Calculations on monoclinic ordered Sn0.5Si0.5O2 (space group C2) (under 4.5 GPa) with PBEsol+D3(BJ) (remark: doubtful) yield a harmonic mean of the directional hole effective masses of 5.651 m0.
Calculations on Cr4AlSnC2 (space group P-6m2) (+1.2% biaxial strain in the (0001) plane) with PET-OMat-S (machine-learned potential) yield a volume per atom of 12.2 A^3/atom.
With PBE, we obtain for tetragonal GaNiV2N (space group P4/mmm) an electronic density of states near the Fermi level (within about 0.2 eV) of 0.566 states/eV per atom.
With PBE+D3(BJ), we obtain for rhombohedral Bi2Se3 (space group R-3m) (+1.6% biaxial strain in the (0001) plane, other dimensions held) a ΔE vs. the undeformed cell of 4.742 meV per atom and a mean in-plane stress σ_∥ (positive = tensile) of 1.655 GPa.